[DFT-PBEsol] orthorhombic Zr6NiSi5 (Amm2), middle pair (remark: doubtful): binding energy E_b of the defect pair (negative for attraction) = 0.417 eV
[CHGNet 0.3.0 (machine-learned potential)] monoclinic Mg7AlPt4 (C2/m), close pair: binding energy E_b of the defect pair (negative for attraction) = -0.009 eV
[PET-OMat-S (machine-learned potential)] triclinic NaAl11N12 (P1), close pair (remark: doubtful: the cell, or its vacuum, may be too small for this result): binding energy E_b of the defect pair (negative for attraction) = 0.038 eV
[hybrid DFT (HSE06)] tetragonal VAu7Cu8 (I4/mmm), middle pair (remark: doubtful: it includes the strain energy of another functional's geometry): binding energy E_b of the defect pair (negative for attraction) = -0.188 eV
[DFT-PBEsol] monoclinic Ti4Si2CdSb5 (Cm), far pair (remark: doubtful): binding energy E_b of the defect pair (negative for attraction) = -0.177 eV
[MACE-MPA-0 (machine-learned potential)] orthorhombic Ru2Co2Cu4Al7Cd (Imm2), middle pair: binding energy E_b of the defect pair (negative for attraction) = -0.890 eV
[HSE12s] triclinic CdPd8Te6 (P1), far pair (remark: doubtful: it includes the strain energy of another functional's geometry): binding energy E_b of the defect pair (negative for attraction) = 0.104 eV
[rVV10] Pd3Nb6S16Br2 (P1), far pair (remark: doubtful: the reference from which the result counts may be unsound): binding energy E_b of the defect pair (negative for attraction) = -0.222 eV
[SevenNet-0+D3(BJ) (machine-learned potential)] triclinic TiGa6AlAs8 (P1), far pair: binding energy E_b of the defect pair (negative for attraction) = -0.175 eV
[hybrid DFT (HSE06)] monoclinic Ag11AuSn4 (Pm), close pair (remark: doubtful: it includes the strain energy of another functional's geometry): binding energy E_b of the defect pair (negative for attraction) = 0.040 eV
[PET-MAD-S 1.6 (machine-learned potential)] monoclinic Sr6Au9Ag3Al10Cd2 (P2), far pair: binding energy E_b of the defect pair (negative for attraction) = 0.094 eV
[DFT-PBEsol] Mg3Ti5BiO15 (P1), middle pair (remark: doubtful: the cell, or its vacuum, may be too small for this result): binding energy E_b of the defect pair (negative for attraction) = -0.284 eV
[PET-MAD-S 1.6 (machine-learned potential)] monoclinic La3Rh18Ga2Si10 (C2), close pair: binding energy E_b of the defect pair (negative for attraction) = 0.000 eV
[MACE-MPA-0 (machine-learned potential)] Mg7AgSi4 (Cm), middle pair: binding energy E_b of the defect pair (negative for attraction) = 0.449 eV
[DFT-PBEsol] triclinic Mg7ReC12 (P1), middle pair: binding energy E_b of the defect pair (negative for attraction) = -0.744 eV
[DFT (LDA)] Ti4Al7Ge (C2), middle pair (remark: doubtful: it includes the strain energy of another functional's geometry): binding energy E_b of the defect pair (negative for attraction) = 0.094 eV
[MACE-MPA-0 (machine-learned potential)] monoclinic Ag2In9Pb (C2/m), far pair: binding energy E_b of the defect pair (negative for attraction) = -0.028 eV
[r2SCAN+SOC] orthorhombic Nb24Te7Br (Pmmm), middle pair (remark: doubtful: it includes the strain energy of another functional's geometry): binding energy E_b of the defect pair (negative for attraction) = -0.018 eV
[r2SCAN+SOC] Nb5AsTe2 (Pm), far pair (remark: doubtful: it includes the strain energy of another functional's geometry): binding energy E_b of the defect pair (negative for attraction) = -1.152 eV
[EAM (force field)] Fe2Co19Pd9 (P321), far pair: binding energy E_b of the defect pair (negative for attraction) = 0.004 eV
[PET-OMAD-S (machine-learned potential)] triclinic Sc3Ir6Al2Ga19 (P1), far pair (remark: doubtful: the cells may differ in a second way, such as a distortion that only some of them made, so their differences needn't come from the stated change): binding energy E_b of the defect pair (negative for attraction) = -0.289 eV
[hybrid DFT (HSE06)] triclinic Zr7TiCo4 (P1), middle pair (remark: doubtful: it includes the strain energy of another functional's geometry): binding energy E_b of the defect pair (negative for attraction) = -0.042 eV
[AM05] triclinic Ca3Zr3Te3S2O16 (P1), far pair (remark: doubtful: it includes the strain energy of another functional's geometry): binding energy E_b of the defect pair (negative for attraction) = -0.138 eV
[optB88-vdW] ScAg5O9 (P1), close pair (remark: doubtful: it includes the strain energy of another functional's geometry): binding energy E_b of the defect pair (negative for attraction) = -0.219 eV
[OFR2] trigonal Cd9Se3Te5S (P31m), close pair (remark: doubtful: it includes the strain energy of another functional's geometry): binding energy E_b of the defect pair (negative for attraction) = 0.149 eV
[HSEsol] triclinic Mg8O2AsS5 (P1), close pair (remark: doubtful: it includes the strain energy of another functional's geometry): binding energy E_b of the defect pair (negative for attraction) = -1.448 eV
[CHGNet 0.3.0 (machine-learned potential)] triclinic Ga6Al15Si2P19 (P1), far pair: binding energy E_b of the defect pair (negative for attraction) = -0.112 eV
[PET-OMAD-S (machine-learned potential)] orthorhombic YTa7Se4 (Imm2), far pair (remark: doubtful: it includes the strain energy of another functional's geometry): binding energy E_b of the defect pair (negative for attraction) = -2.664 eV
[r2SCAN+SOC] triclinic Y3Ag3Al7Ge (P-1), middle pair (remark: doubtful: it includes the strain energy of another functional's geometry): binding energy E_b of the defect pair (negative for attraction) = -0.049 eV
[hybrid DFT (HSE06)] orthorhombic V4SO7 (Imm2), close pair (remark: doubtful: it includes the strain energy of another functional's geometry): binding energy E_b of the defect pair (negative for attraction) = 0.868 eV
[hybrid DFT (HSE06)] triclinic MnAl10Au2 (P1), close pair (remark: doubtful: it includes the strain energy of another functional's geometry): binding energy E_b of the defect pair (negative for attraction) = -1.095 eV
[DFT-PBEsol] monoclinic CuPd7Ag10 (Cm), middle pair (remark: doubtful: the reference from which the result counts may be unsound): binding energy E_b of the defect pair (negative for attraction) = 0.043 eV